{"formula": "ordered Sb2S1.5Te1.5", "sg": "No. 2", "case": "neutral V_Sb (6-fold site), relative to the pure elements, supercell of 30 atoms", "xc": "DFT-LDA", "remark": "doubtful: it includes the strain energy of another functional's geometry", "E_form [eV]": 1.04}
{"formula": "L12-ordered AgAu3", "case": "Pd_Ag, 1 out of 8", "xc": "GGA-PBEsol", "electronic DOS in a window of about ±0.4 eV centered on the Fermi energy [states/eV per atom]": 0.291}
{"formula": "WTiN2 (tungsten titanium nitride)", "sg": "No. 164", "xc": "GGA-PBEsol", "volume per atom [Å³ per atom]": 9.7}
{"formula": "BiNbS2Se2", "sg": "No. 6", "xc": "HSE", "calculated lowest direct bandgap [eV]": 0.618}
{"formula": "TaW6 intermetallic", "sg": "No. 12", "case": "(001) surface, 14.0 Å thick", "xc": "GGA-PBE", "work function [eV]": 3.52}
{"formula": "Mg2SnBr6 (magnesium tin bromide)", "sg": "No. 12", "case": "freestanding sheet, 1-layer slab", "xc": "r2SCAN+D3(BJ)", "VBM depth below vacuum [eV]": 6.54}
{"formula": "B2O3", "sg": "No. 167", "xc": "DFT-LDA", "electron band mass [mₑ]": 0.65}
{"formula": "SnGeSi", "sg": "No. 46", "case": "(100) surface, H-terminated 8.2 Å slab", "xc": "GGA-PBEsol", "distance between the slab's top and bottom atomic planes, not counting H [angstrom]": 6.440, "d_min (non-H atoms only) [angstrom]": 2.347}